rev-vdW-DF2 gives the band of the C-C stretch of CH bonded to two C and Mo (mixed with the bend of CH bonded to two C and Mo; bend of CH bonded to two C and two Mo; the 3rd highest in wavenumber of 3 such; one mode per cell) at the reacting site after the step aniline → NHPh* + H* (aniline dissociates at a bond to H) on clean Mo(110) surface (cell area 1.1 nm²) (remark: such values missed their lab check in r2SCAN+rVV10; the product may have lower forms) a harmonic frequency ω of 966 1/cm. DFT-PBEsol gives the band of the symmetric Ge-F stretch of F bonded to two Ge (6 modes per cell) on fluorinated rutile GeO2(110), with 5.6 terminal F and 5.6 bridging F per nm² (cell area 1.1 nm²) (remark: such values missed their lab check in r2SCAN+rVV10) an intensity-weighted average harmonic wavenumber of 519 1/cm. r2SCAN+rVV10 gives the band of the N-H stretch of weakly hydrogen-bonded NH bonded to Ru and Si (one mode per cell) at the reacting site after the step N-H* + RuCp2 → N-Ru(C5H5)* + CpH on (0001) face of beta-Si3N4 carrying 6.0 NH2 sites and 6.0 NH sites per nm² (cell area 1.5 nm²) (remark: such values missed their lab check in r2SCAN+rVV10; the product may have lower forms) a harmonic frequency ω of 3532 1/cm and a harmonic frequency ω of the deuterated analog (D for H) of 2585 1/cm. DFT-PBEsol predicts that the band of the rock of CH3 bonded to N (mixed with the antisymmetric N-C stretch of CH3 bonded to N; the lower in wavenumber of 2 such; 3 modes per cell) at the reacting site after the step SiMe3(NMe2) → SiMe3* + NMe2* on m-HfO2(-111) surface without adsorbates (cell area 1.3 nm²) (remark: such values missed their lab check in r2SCAN+rVV10; the product may have lower forms) has an intensity-weighted average harmonic wavenumber of 1097 1/cm.